First-principles data

1. Sc6Si2BiSe3 (C2/m): r2SCAN mean Sc Bader volume 11.7 Å³, mean Si Bader volume 31.1 Å³, mean Bi Bader volume 36.1 Å³, mean Se Bader volume 30.8 Å³
2. MoCoNi₆ (Amm2): r2SCAN mean Mo Bader volume 12.7 Å³, mean Co Bader volume 10.6 Å³, mean Ni Bader volume 10.9 Å³
3. C₇H₁₀O₄S₂ (Cc): r2SCAN+rVV10 mean C Bader volume 7.9 Å³, mean H Bader volume 6.1 Å³, mean O Bader volume 17.2 Å³, mean S Bader volume 19.3 Å³
4. Mn3VO6 (Cmc21): r2SCAN+U mean Mn Bader volume 9.9 Å³, mean V Bader volume 7.2 Å³, mean O Bader volume 13.2 Å³